Calculated properties

Calculations on HfTiCN (space group R3m) with r2SCAN meta-GGA yield an enthalpy of formation of -1.5 eV per atom.

Calculations on aluminum titanium nitride (AlTi7N8) (space group Fm-3m) with r2SCAN meta-GGA yield an enthalpy of formation of -1.8 eV per atom.

With r²SCAN+rVV10, we obtain for MgSb2Te4 (space group R-3m) an enthalpy of formation of -0.4 eV per atom.

Calculations on strontium nickel nitride (SrNiN) (space group Pnma) with r2SCAN meta-GGA yield an enthalpy of formation of -0.7 eV per atom.

Calculations on Hf5BN4 (space group R-3m) with r2SCAN meta-GGA yield an enthalpy of formation of -1.6 eV per atom.

Calculations on calcium ruthenium carbide (CaRu2C2) (space group C2/m) with r2SCAN meta-GGA yield an enthalpy of formation of 0.4 eV per atom.

With DFT (PBEsol), we obtain for TiNb4Mo3 (space group R-3m) an enthalpy of formation of -0.1 eV per atom.

Calculations on yttrium titanium nitride (Y3Ti2N4) (space group C2/m) with r2SCAN meta-GGA yield an enthalpy of formation of -1.7 eV per atom.

Calculations on cobalt nickel copper germanide (CoNiCuGe2) (space group Pmma) with r2SCAN meta-GGA yield an enthalpy of formation of -0.1 eV per atom.

Calculations on Y4SiS3 (space group I4/mmm) with r2SCAN meta-GGA yield an enthalpy of formation of -2.0 eV per atom.

Calculations on intermetallic Mg6Rh5Au (space group Cmmm) with r2SCAN meta-GGA yield an enthalpy of formation of -0.5 eV per atom.

With rev-vdW-DF2, we obtain for Bi2O2(C4O4) (space group C2/m) an enthalpy of formation of -0.9 eV per atom.

With r2SCAN meta-GGA, we obtain for intermetallic Zr2Zn2Al (space group Cmmm) an enthalpy of formation of -0.4 eV per atom.

Calculations on Pr2NiTiO6 (space group P21/c) with r²SCAN+U yield an enthalpy of formation of -3.2 eV per atom.

With r2SCAN meta-GGA, we obtain for rhodium silicide (RhSi) (space group Pnma) an enthalpy of formation of -0.8 eV per atom. In the lab, RhSi (P213) shows a formation enthalpy of -122.17 kJ/mol.

With r2SCAN meta-GGA, we obtain for KCu2TaS4 (space group Ama2) an enthalpy of formation of -1.0 eV per atom.

Calculations on intermetallic Ag5Au3 (space group Cmmm) with r2SCAN meta-GGA yield an enthalpy of formation of -0.1 eV per atom.

Calculations on CdZn3O4 (space group P-43m) with r2SCAN meta-GGA yield an enthalpy of formation of -1.5 eV per atom.

Calculations on TbNbRu2 (space group Fm-3m) with r2SCAN meta-GGA yield an enthalpy of formation of -0.3 eV per atom.

Calculations on titanium tungsten boride (Ti2WB2) (space group P4/mbm) with r2SCAN meta-GGA yield an enthalpy of formation of -0.7 eV per atom.

With r2SCAN meta-GGA, we obtain for SnSe2 (space group Fd-3m) an enthalpy of formation of -0.4 eV per atom. Experimentally, SnSe2 (P-3m1) has a formation enthalpy of -125 kJ/mol, or -0.432 eV/atom (298 K).

Calculations on magnesium mercury selenide (MgHg2Se3) (space group Imm2) with r²SCAN+rVV10 yield an enthalpy of formation of -0.6 eV per atom.

With r2SCAN meta-GGA, we obtain for YScAl (space group P63/mmc) an enthalpy of formation of -0.3 eV per atom.

With r2SCAN meta-GGA, we obtain for HfZr3 (space group P63/mmc) an enthalpy of formation of 0.0 eV per atom.

Calculations on sulvanite Cu3NbSe4 (space group P-43m) with r2SCAN meta-GGA yield an enthalpy of formation of -0.6 eV per atom.

Calculations on Nd2SiP (space group Cmcm) with r²SCAN+rVV10 yield an enthalpy of formation of -1.3 eV per atom.

With r2SCAN meta-GGA, we obtain for K3Ca(BO3)2 (space group C2/m) an enthalpy of formation of -2.4 eV per atom.

Calculations on lanthanum sulfide (LaS3) (space group Cmcm) with rev-vdW-DF2 yield an enthalpy of formation of -1.3 eV per atom.

Calculations on titanium vanadium carbide (Ti2VC3) (space group P-3m1) with r2SCAN meta-GGA yield an enthalpy of formation of -0.8 eV per atom.

With r2SCAN meta-GGA, we obtain for hafnium zirconium carbide (Hf4ZrC4) (space group C2/m) an enthalpy of formation of -1.0 eV per atom.

With r2SCAN meta-GGA, we obtain for titanium oxide (Ti4O) (space group P2/c) an enthalpy of formation of -1.2 eV per atom.

With r2SCAN meta-GGA, we obtain for gadolinium copper antimonide (Gd3Cu3Sb4) (space group I-43d) an enthalpy of formation of -0.8 eV per atom.